* trigonal Cs₃KZn₂F₉ [P3̄m1]: r2SCAN site-resolved magnetic moment (Zn) 0.15 μ_B
* rhombohedral Cr₂GeVTe₆ [R3]: r2SCAN+rVV10 site-resolved magnetic moment (V) 2.00 μ_B